DFT results

single Hf adatom on freestanding monolayer graphene with a divacancy edged by 4 alternating N and O dopants, where it lands
functional: r2SCAN+rVV10
remark: this method missed its lab check
distance from the sheet's mid-plane: 0.35 Å